Simulation summary

[GW (G₀W₀@PBEsol)] BiTeO4 (space group Cc, monoclinic), neutral O monovacancy (site 8 of 8), 24-atom simulation cell: calculated widest DOS gap near the Fermi level EF = 2.904 eV, calculated ε(lowest unoccupied) − ε(highest occupied) = 2.904 eV
[RS-DDH] Li2PbF6 (space group R3): calculated widest DOS gap near the Fermi level EF = 8.319 eV, calculated ε(lowest unoccupied) − ε(highest occupied) = 8.319 eV
[vdW-DF-cx] BaPbTi2O6 (space group Amm2), Sn substituting for Pb, 1 in 4: calculated widest DOS gap near the Fermi level EF = 1.875 eV, calculated ε(lowest unoccupied) − ε(highest occupied) = 1.875 eV
[DFT-LDA] NaY3SiS7 (space group P6_3, hexagonal): calculated widest DOS gap near the Fermi level EF = 1.992 eV, calculated ε(lowest unoccupied) − ε(highest occupied) = 1.992 eV
[HSE06 hybrid DFT] Li2NiO3 (space group C2/m, monoclinic): calculated widest DOS gap near the Fermi level EF = 2.971 eV, calculated ε(lowest unoccupied) − ε(highest occupied) = 2.971 eV
[DFT (PBEsol)] FeTi2O5 (space group P-1, triclinic) (remark: doubtful: it relaxed to a cell whose proportions differ from the given one's by over 8%): calculated widest DOS gap near the Fermi level EF = 0.263 eV, calculated ε(lowest unoccupied) − ε(highest occupied) = 0.041 eV
[r2SCAN+D3(BJ)-ATM] ScAl2B3N6 (space group Cm, monoclinic): calculated widest DOS gap near the Fermi level EF = 3.438 eV, calculated ε(lowest unoccupied) − ε(highest occupied) = 3.438 eV
[MVS] In2Ga2Al3N7 (space group Cm, monoclinic): calculated widest DOS gap near the Fermi level EF = 2.145 eV, calculated ε(lowest unoccupied) − ε(highest occupied) = 2.145 eV
[r2SCAN meta-GGA] SrRuAlO6 (space group P312), neutral Sr interstitial, 27-atom cell: calculated widest DOS gap near the Fermi level EF = 0.204 eV, calculated ε(lowest unoccupied) − ε(highest occupied) = 0.204 eV
[DFT (PBEsol)] ordered GeZr0.5Ti0.5O3 (space group R3m, rhombohedral): calculated widest DOS gap near the Fermi level EF = 2.403 eV, calculated ε(lowest unoccupied) − ε(highest occupied) = 2.403 eV
[r2SCANh] LiFeMoO4Cl (space group P2_1/m, monoclinic), In-for-Fe substitution, 1 out of 4: calculated widest DOS gap near the Fermi level EF = 1.225 eV, calculated ε(lowest unoccupied) − ε(highest occupied) = 0.000 eV, total magnetic moment per cell = 11 Bohr magnetons, largest atomic spin magnetic moment = 3.491 Bohr magnetons
[HSE06 hybrid DFT] In2Ga3As4Sb (space group I-4m2), neutral Li interstitial, 30-atom cell: calculated widest DOS gap near the Fermi level EF = 0.514 eV, calculated ε(lowest unoccupied) − ε(highest occupied) = 0.000 eV
[HSE06 hybrid DFT] ordered Hg0.75Zn0.25S0.5Se0.5 (space group Cmm2, orthorhombic), Bi-for-Zn substitution, 1 out of 4: calculated widest DOS gap near the Fermi level EF = 1.011 eV, calculated ε(lowest unoccupied) − ε(highest occupied) = 0.000 eV
[HSE06 hybrid DFT] HCuTlSO5 (space group P21/m), neutral O vacancy (site 1 of 4), 36-atom cell (remark: doubtful: the run may have ended in a false, metastable or unconverged electronic or spin state): calculated widest DOS gap near the Fermi level EF = 1.893 eV, calculated ε(lowest unoccupied) − ε(highest occupied) = 1.893 eV
[r2SCAN meta-GGA] Mg3BN3 (space group P4/mmm, tetragonal), Sb-for-B substitution, 1 out of 8: calculated widest DOS gap near the Fermi level EF = 0.690 eV, calculated ε(lowest unoccupied) − ε(highest occupied) = 0.000 eV
[HSE03] Mg2Cd4S3Se3 (space group P2/m), Te substituting for Se (next to 2 Cd and 4 Mg), 1 in 6: calculated widest DOS gap near the Fermi level EF = 0.529 eV, calculated ε(lowest unoccupied) − ε(highest occupied) = 0.529 eV